Simulation summary

Compound, Symmetry, Case, Method, Remark, Result
tantalum silicide TaSi2, "P6222, #180", Os_i migration, r2SCAN, not checked against measurements, Em along [001] 2.14 eV; Em (3D) 2.17 eV; highest saddle-point energy along the Os diffusion path relative to bulk Os 5.58 eV
splitting of surface-bound CH3CH2I into surface-bound CH3CHI and H on the molybdenum (110) surface already carrying 2.3 ethylcyclopentadienyl ligands per square nanometer, -, 1.75 nm² cell, RPBE//rev-vdW-DF2, any barrier to entering the layer is left out; a reactant or product has no intact minimum; further bonds break past the saddle, transition-state energy relative to the gas-phase reactant 2.13 eV
bare Ir(111), -, "band of the bend of CH bonded to two C and Ru (the 5th highest in wavenumber of 5 such; 3 modes per cell) at the reacting site after the step Ru(EtCp)2 → C14H17Ru* + H* (Ru(EtCp)2 dissociates at a C-H bond of an ethyl's CH3), 1.0 nm² cell", r²SCAN+rVV10, such values missed their lab check in r2SCAN+rVV10; the product may have lower forms, intensity-weighted centroid of the harmonic frequencies 821 cm⁻¹
monoclinic ZrO2, "P21/c, #14", "point defect N_O, on the O site with 3 Zr neighbours at a mean 2.09 Å, net spin 1 μB at charge +2 and 0 μB at charge +1, in a metastable form at charge +1", HSE06 + one-dimensional multiphonon theory, "it has rearranged away from the named sites; one charge is never the lowest (negative U); other routes probably dominate; depends on where the coupling is taken; such values missed their lab check badly, and real capture can be far faster", "direct multiphonon-emission cross section for conduction-band electron capture at 300 K, q = +2 6.7e-22 cm²; direct multiphonon-emission cross section for conduction-band electron capture at 150 K, q = +2 2.2e-22 cm²; direct multiphonon-emission cross section for conduction-band electron capture at 450 K, q = +2 3.8e-21 cm²; electron capture coefficient Cn at 300 K by direct multiphonon capture, initial charge state +2 4.5e-15 cm³/s; activation energy of the electron capture cross-section near 300 K, charge state +2 0.08 eV"
"MFM capacitor at V = 0 (film: Pca21 Hf0.5Zr0.5O2 (001), both electrodes: W (110))", -, "8 cation planes thick, ordered alloy, bcc W strained to fit the film, abrupt single-domain model, polarization counted from cubic fluorite, with Sc in place of all the outermost cations and 1/2 O removed for each outermost cation at its top interface, at the bottom electrode", r²SCAN+rVV10, this method missed its lab check; includes any change in the interface's bonding, electron barrier with polarization pointing away from the electrode minus that with it pointing toward the electrode -0.64 eV; λ_eff -0.058 Å
GeSe (amorphous), -, "reaction Ge-Ge + NH3 → Ge-NH2 + H-Ge of one molecule with one Ge-Ge bond, at one 2.64 Å bond picked as typical, with the attacked Ge bonded to 2 Se and 1 Ge, and the leaving Ge to 2 Se and 2 Ge at angles of 109°, 111° and 131° to the bond", rev-vdW-DF2 on r²SCAN+rVV10 geometries, "barely checked against measurements; a learned potential made the glass; other bonds change too; probably about 0.2 eV too low, to judge by coupled cluster on molecules", barrier to reaction from the molecule's energetically most favourable state beside the bond 1.85 eV
Si, -, "Au_Si–Na_i pair, charge -1, spin 1/2, about C1 symmetry, nucleus: Si with 3 Si at 2.34 to 2.42 Å, 1 Au at 2.50 Å and 1 Na at 2.77 Å, with the most spin", DD-PBE0 on HSE06 geometries, -, N↑ − N↓ in the atom's Voronoi cell 0.246 electrons
Ge (Fd-3m) with Cd on 0.781% of the Ge sites (3.4×10²⁰ cm⁻³), -, "periodic array of neutral dopants, at the undoped r2SCAN lattice, no spin-orbit coupling, conduction band edge taken at L", TASK on r²SCAN geometries, not checked against measurements, dopant-induced energy shift of the lowest-lying state split from the valence-band edge -0.408 eV; spectral weight of the lowest sublevel of the split valence band edge 24 %; shift caused by doping in the second lowest of the levels split from the top of the valence band 0.216 eV; spectral weight of the second-lowest sublevel of the split valence band edge 75 %
amorphous In-Zn mixed oxide with a molar In-to-Zn ratio of 2:1, -, "Zn atom (bonded to 4 O; to 5 O without the defect; 3.30 Å from the defect) at interstitial H (charge -1; as H on metal; nearest metals In at 1.9 Å, In at 2.0 Å, In at 2.2 Å, In at 3.0 Å and Zn at 3.3 Å)", r2SCAN, such values missed their lab check; a learned potential made the glass; usually not the lowest form at this charge; includes a lasting rearrangement of the glass, ⁶⁷Zn NQCC (C_Q) 18.2 MHz; EFG asymmetry parameter η 0.39
the reaction SiH2CH3* → SiHCH3* + H* on Mo/Si-terminated tetragonal MoSi2(110), -, -, harmonic transition-state theory on optB88-vdW//rev-vdW-DF2, the same calculation in rev-vdW-DF2 missed its lab check on barriers, "log10 k_fwd (s⁻¹) at 200 °C 10.5; log10 k_fwd (s⁻¹) at 300 °C 11.0; log10 k_fwd (s⁻¹) at 400 °C 11.3; 300 °C reverse rate constant per site at unit coverages, log10(k/s⁻¹) 7.9"
V_O–H complex near the a-Al2O3/a-SiO2 interface, -, 5.2 Å into the amorphous Al2O3 from interface 1, HISS, one site in one model; the glass itself may hold the carrier; includes a wider rearrangement of the stack; its depth differs with its charge; the same calculation in HSE06 missed its lab check, "Et − Ev (+1/-1), a-Al2O3 5.87 eV"
Cu(CF3C(O)CC(CF3)O) adsorbed on Al/Cu-terminated θ-CuAl2(101), -, -, rev-vdW-DF2, -, minimum bond length from adsorbed-species copper to surface aluminum 2.42 Å; shortest bond from adsorbate Cu to surface Cu 2.50 Å; minimum bond length from adsorbed-species oxygen to surface aluminum 1.83 Å; minimum bond length from adsorbed-species carbon to surface copper 2.10 Å; minimum bond length from adsorbed-species carbon to surface aluminum 2.20 Å; maximum O-C bond length within the adsorbate 1.36 Å